Brittle cleavage along a (111) sheet of Zr solutes occupying Rh lattice sites in rhodium (Rh) (space group Fm-3m, no. 225) (Zr areal density 4.0 nm⁻², i.e. 1 per 4 in-plane primitive cells, uncharged cell, interlayer spacing 2.19 Å at the cut) was studied in PBEsol on rescaled r2SCAN geometries (remark: not checked against measurements; may be of another magnetic state), where its change in unrelaxed cleavage energy per Zr atom with respect to the pristine crystal equals -0.08 eV, its rigid-block cohesive strength estimated at the separation of maximum traction in r2SCAN equals 35.2 GPa and its relative change in peak traction compared with the pure crystal, estimated at the r2SCAN peak opening equals -7.1 %.